Calculated properties

α-calcium fluoride, defect pair of the hydrogen interstitial and a vacant calcium site, charge state -1, C_2v symmetry by r²SCAN → mean H–F distance over 2 neighbors of the defect H atom in a 72-site cell with one k-point 1.151 Å, d(H···F) to the closest acceptor faced by the defect H (72-site supercell, 1 k-point) 1.156 Å, total spin magnetic moment 0 μB